Calculated properties

Crystal; Space group; Case; Method; Remark; Result
rearranged form of α-cristobalite SiO2(101) with NH2, after replacing 2.5 NH2 per nm² by Cl; -; lateral cell area of 1.63 nm²; r²SCAN+rVV10; the surface is metastable, as it has a lower form; "mean Bader charge before the modification (surface Si bonded to 1 Cl of the added atoms) 3.33 e; mean Bader charge after the modification (surface Si bonded to 1 Cl of the added atoms) 3.30 e; mean length of the intact back bonds to O before the modification (surface Si bonded to 1 Cl of the added atoms) 1.622 Å; mean length of the intact back bonds to O after the modification (surface Si bonded to 1 Cl of the added atoms) 1.608 Å"
gaseous Si(vinyl)F3; -; name: trifluoro(vinyl)silane; B2GP-PLYP-D3(BJ)//ωB97X-D3(BJ); not checked against measurements; "vertical ionization energy 11.34 eV; adiabatic ionization energy 10.62 eV"
H-containing amorphous SiBCN (8 at.% H, simulated as Si28B24N54C8H10); -; reaction B-C + NH3 → B-NH2 + H-C of one molecule with one B-C bond, at one 1.64 Å bond picked for a low transition state and for a low product, with the attacked B bonded to 1 N and 2 C, and the leaving C to 2 B and 2 Si at angles of 91°, 117° and 121° to the bond; r²SCAN+rVV10; "this method missed its lab check on reaction energies; the glass is a bond-switching model; this glass's gap and easiest reactions may be those of defects"; "free energy of reaction (each gas at 1 bar, 25 °C) -1.47 eV; free energy of reaction (each gas at 1 bar, 400 °C) -0.81 eV; free energy of reaction (each gas at 1 bar, 900 °C) 0.02 eV"
ZnEt2 adsorbed on Ru(0001), with a quarter layer of O in hcp hollows (2×2); -; coverage 0.57 per nm², intact; rev-vdW-DF2; at best metastable, as a reacted form is lower in r2SCAN+rVV10; shortest bond from adsorbate H to surface Ru 1.95 Å
the gas-phase dissociative ionization e⁻ + AlHF2 → AlF2 + H⁺ + 2 e⁻; -; -; B2GP-PLYP-D3(BJ)//ωB97X-D3(BJ); not checked against measurements; thermochemical threshold energy at 0 K 17.14 eV
clean TiN(100); -; "reaction Ru(PhEt)(Et-chd) → Ru(PhEt)* + Et-chd* (Ru(PhEt)(Et-chd) = (1-ethyl-1,4-cyclohexadiene)(ethylbenzene)ruthenium) at a full inhibitor layer of bis(dimethylamino)dimethylsilane (bound by SiMe2(NMe2)2 → SiC4H12N* + C2H6N*; 1.1 per nm²), 1.78 nm² periodic slab, gas held at 10 Pa"; transition-state theory on r²SCAN+rVV10; "not checked against measurements; a spectator ligand has slipped on or left its metal; a structure isn't fully relaxed; from a constrained structure, not a true saddle; its electronic state is in doubt; with estimated vibrations"; "Arrhenius activation energy of the reaction from the adsorbed state (250 °C) 2.68 eV; log10 of the prefactor of the reaction from the adsorbed state in s⁻¹ (250 °C) 13.9; log10 of the rate constant of the reaction from the adsorbed state in s⁻¹ (250 °C) -11.9"
atomic Zr adsorbed on Si-terminated ZrSi2(021) (axes c < a < b); -; -; rev-vdW-DF2; -; "shortest bond from adsorbate Zr to surface Si 2.60 Å; shortest bond from adsorbate Zr to surface Zr 3.00 Å"
gas-phase reaction InMe2(CF3) → InMe(CF3) + Me; -; -; ωB97M-V//PBE0-D3(BJ); not checked against measurements; "bond dissociation enthalpy at 298 K 272.0 kJ/mol; Gibbs energy of reaction at 298 K and 1 bar 231 kJ/mol; Gibbs energy of reaction at 500 K and 1 bar 200 kJ/mol; Gibbs energy of reaction at 700 K and 1 bar 170 kJ/mol"
gas-phase ion-pair process e⁻ + WO2(NH2)2 → WO2(NH2)⁺ + NH2⁻ + e⁻; -; -; CCSD(T)//ωB97X-D3(BJ); not checked against measurements; thermochemical threshold energy at 0 K 12.13 eV
aqueous reaction H3PO4 + Ti(NH2)3(NHTi(NH2)3) → Ti(NH2)4 + Ti(NH2)3(OP(O)(OH)2); -; solutes in molecular (undissociated) form, 1 M in pure water, implicit solvation only; ωB97M-V/SMD//B3LYP-D4; checked against only a few measurements; "Gibbs energy of reaction at 25 °C -118.3 kJ/mol; electronic energy of reaction -115.8 kJ/mol"
electron-induced dipolar dissociation of gaseous SiF3(OH) into F⁻ and SiF2(OH)⁺; -; -; PBE0-D3(BJ)//ωB97X-D3(BJ); not checked against measurements; thermochemical threshold energy at 0 K 11.88 eV
amorphous InGaZnO4 quenched at 270 K/ps; -; "O atom (bonded to 3 In and 1 Zn; to 2 In, 1 Ga and 1 Zn without the defect; 2.38 Å from the defect) at an O vacancy holding two H (charge +2; as one H on metal and a hydroxyl; the missing O was bonded to 3 Zn; nearest metals Zn at 1.8 Å, Zn at 2.2 Å, Zn at 2.5 Å, Zn at 3.2 Å and In at 3.7 Å)"; HSE06 on r²SCAN geometries; "such values missed their lab check; a learned potential made the glass"; quadrupole coupling C_Q of ¹⁷O 4.10 MHz
La4CoCd; F-43m; relaxed using the r2SCAN functional; r²SCAN + Boltzmann transport with a constant relaxation time; this method missed its lab check on Hall coefficients for a constant mean free path; ordinary weak-field Hall coefficient at 295 K (negative if electron-like) -19.3 ×10⁻¹⁰ m³/C
clean Si(001) 2×1; -; reaction 2 As (top layer) → As2(g) + a dimer vacancy (desorption of a group V dimer) at the two atoms of one dimer (bare As and bare As), 2.36 nm² slab cell; HSE06-D3(BJ)//r²SCAN+rVV10; "not checked against measurements; its electronic state is in doubt"; reaction energy (to the separated products) 5.95 eV
diamond cubic Si; -; substitutional gold next to substitutional antimony (AuSi–SbSi), M_tot = 1 μ_B at q = +1, M_tot = 2 μ_B at q = 0; DD-r²SCAN + one-dimensional multiphonon theory with HSE06 coupling; "the spin is unsure; from an extrapolated curve; such values missed their lab check badly, and real capture can be far faster"; direct multiphonon capture cross-section at 300 K (hole capture at charge 0) 3.1e-15 cm²
NiSi(010) (clean surface, Pnma indexing, b = shortest axis); -; "surface Si atom (bonded to 4 Ni and Si, and to Br of the adsorbate; 0.1 Å above the adsorbate-free surface's top heavy atom; one of 2 alike) beside reacted Br2 (split into 2 × Br (on Si)), adsorbed at a surface density of 0.89 × 10¹⁴ per cm²"; r²SCAN on r²SCAN+rVV10 geometries; "the thin slab distorts; the surface is metastable, as it has a lower form; other products may be lower"; "Bader charge of Si (ground state) 0.79 e; Bader charge of Si (with the core hole, counting its charge) -0.08 e"
fully Cl-covered Ge(111) (one terminal Cl per top Ge); -; "surface Ge atom (bonded to 4 Ge; 2.9 Å below the surface's top heavy atom; one of 9 alike)"; HSE06 ΔSCF on r²SCAN+rVV10 geometries; a 3p hole stands in for the 3d one; "core-level Ge 3d5/2 binding energy (from the vacuum level, calibrated to one measured line) 35.48 eV; core-level Ge 3d5/2 binding-energy shift (relative to the substrate's own line) -0.08 eV"
vitreous SrTiO3; -; reaction Sr-O + H2O → Sr-OH + H-O of one molecule with one Sr-O bond, at one typical 2.65 Å bond of the attacked SrO7 unit, leaving-group O attached to 1 Ti and 3 Sr, its other bonds at 101°, 116° and 125° to this one; r²SCAN+rVV10; "not checked against measurements; a learned potential made the glass; other bonds change too; the search is unsure in glasses with a metal"; energy of the molecule beside the bond before it reacts (relative to the free gas and the empty glass) 0.05 eV
iPrOH adsorbed on bare β-Mo2N(001); -; coverage 0.69 × 10¹⁴ cm⁻², molecular state; r²SCAN+rVV10; the surface is metastable, as it has a lower form; "net Bader charge on the adsorbate -0.03 e; work function change on adsorption -0.69 eV"
amorphous multicomponent oxide with In, Ga and Zn cations in a mole ratio of 2:1:2; -; "O atom (bonded to 2 Ga and 1 Zn; 2.78 Å from the defect) at interstitial H (charge -1; as a hydroxyl; nearest metals Zn at 2.3 Å, Ga at 2.5 Å, Ga at 2.5 Å, Zn at 2.6 Å and Zn at 2.8 Å)"; r2SCAN; "not checked against measurements; a learned potential made the glass; metals trap two of the electrons, and in HSE06 such forms are almost never as stable as charge +1; without the cell's charged background, about 0.2 eV higher per unit of positive charge; with the core hole its sign may differ"; "initial-state O 1s binding-energy shift (relative to its element's mean in the defect-free film) 0.06 eV; initial-state O 1s binding-energy shift (relative to the same atom without the defect) -0.37 eV"
reaction Ir(CH2CHCCH2)(Cp)* → Ir(Cp)* + CH2CHCCH2* on Ir(111); -; -; optB88-vdW//rev-vdW-DF2; this method puts whole depositions too far uphill; reaction energy (each species adsorbed separately) -0.28 eV
amorphous multicomponent oxide with In, Ga and Zn cations in a mole ratio of 1:1:4; -; O atom (bonded to 1 In and 3 Zn at 1.93 to 2.13 Å), non-defective cell, melt-quench realization 2; r2SCAN; "such values missed their lab check; a learned potential made the glass"; "quadrupole coupling C_Q of ¹⁷O 2.57 MHz; field-gradient asymmetry η 0.77"
wurtzite CoO(0001) with 5.7 bridging OH per nm² (a model of cobalt's native oxide); -; reaction OH* + H2 → H* + H2O, 1.40 nm² cell; optB88-vdW//r²SCAN+rVV10; "not checked against measurements; this method nearly closes the oxide's gap"; "reaction energy (from the separated reactants to the adsorbed products) 0.05 eV; reaction energy (from the separated reactants to the separated products) 1.06 eV; reaction energy (from the separated reactants to the separated products, with the surface annealed) 0.64 eV; desorption energy of the gaseous product 1.01 eV"
gas-phase reaction Si(OMe)3(OiPr) → Si(OH)(OMe)3 + propene; -; -; transition-state theory on PBE0-D3(BJ); not checked against measurements; "log10 of the high-pressure rate constant in s⁻¹ (200 °C) -13.4; log10 of the high-pressure rate constant in s⁻¹ (300 °C) -8.7; log10 of the high-pressure rate constant in s⁻¹ (400 °C) -5.3"